DFT results

[r2SCAN+D3(BJ)] In3Si3PTe8 (P1), middle pair (remark: doubtful): pairwise interaction energy ΔE_int (positive = repulsive) = 0.083 eV
[DFT (PBEsol)] Zr2Si (dizirconium silicide) (I4/mcm): average DOS within approximately ±0.4 eV of the Fermi level = 0.594 states/eV per atom